[r²SCAN+U] FeLaLiO6Sr (Cm): maximum local magnetic moment = 2.64 μ_B, volume magnetization μ0M = 0.21 T
[DFT (r2SCAN)] Be3SiZr2 (P6/mmm): volume per atom = 14.1 A^3/atom